First-principles data

r2SCAN predicts that a (001) slab of BaFeTeO6 [No. 5] (outermost layer a half-occupied layer of Ba, subsurface O, from the bulk band edges) has a valence band maximum below the vacuum level of 3.28 eV.
r2SCAN predicts that a (013) slab of Ag2MgInF7 [No. 74] (outermost layer 3 F, subsurface Ag3In, from the bulk band edges) has a valence band maximum below the vacuum level of 6.37 eV.
HSE06 gives a (001) slab of C2H3ClCuN [No. 62] (outermost layer CuH, subsurface N, from the bulk band edges) a valence band maximum below the vacuum level of 5.88 eV.
HSE06 predicts that a (010) slab of Cd4Te3S [No. 31] (outermost layer Cd2Te2, subsurface CdS, from the bulk band edges) has a valence band maximum below the vacuum level of 5.94 eV.
HSE06 predicts that a (001) slab of chalcopyrite InGaSb2 (outermost layer a half-occupied layer of Sb, subsurface InGa, from the bulk band edges) has a valence band maximum below the vacuum level of 4.79 eV.
r2SCAN predicts that a (112) slab of CuAu-ordered copper aluminum disulfide (outermost layer CuAlS2, subsurface CuAlS2, from the bulk band edges) has a valence band maximum below the vacuum level of 5.47 eV.
As measured, Cu2O (Pn-3m) has an ionisation energy of 5.15 eV (photoemission threshold). r2SCAN predicts that a (101) slab of Cu2O (copper(I) oxide) [No. 141] (outermost layer Cu, subsurface Cu and O, from the bulk band edges) has a valence band maximum below the vacuum level of 4.94 eV.
HSE06 predicts that a (101) slab of Ag2AlBSe4 [No. 82] (outermost layer Ag, subsurface Se, from the bulk band edges) has a valence band maximum below the vacuum level of 5.84 eV.